Computed values

[HSE] amorphous HfO (atomic ratio Hf:O = 33.3:66.7), Fe_{i}, site-to-site average (remark: this method failed its lab check; a learned potential made the glass): effective correlation energy U (charge +3) = 1.80 eV, effective correlation energy U (charge +2) = 2.04 eV, effective correlation energy U (charge +1) = 0.81 eV
[HSE] amorphous SiO (atomic ratio Si:O = 33.3:66.7), Fe_{i}, site-to-site average (remark: this method missed its lab check; a learned potential made the glass; HSE06 spreads holes too much in silica): vertical level above valence band (charge 0 to +1) = 2.35 eV, vertical level below conduction band (charge 0 to +1) = 5.14 eV
[r2SCAN+rVV10] amorphous ZnSiOx (Zn:Si = 73:27) (remark: a learned potential made the glass): harmonic heat capacity (100 K) = 0.251 J/(g K), harmonic heat capacity (150 K) = 0.356 J/(g K), harmonic heat capacity (200 K) = 0.436 J/(g K), harmonic heat capacity (250 K) = 0.498 J/(g K), harmonic heat capacity (300 K) = 0.546 J/(g K), harmonic heat capacity (400 K) = 0.611 J/(g K)
[r2SCAN+rVV10] amorphous Sb18Se82 (remark: a learned potential made the glass): density = 4.66 g/cm³